DFT results

Cu2FeNbS4 (space group P-42m) by GGA-PBE → E_f -0.6 eV per atom
YRhBi (space group Pnma) by r²SCAN → E_f -0.8 eV per atom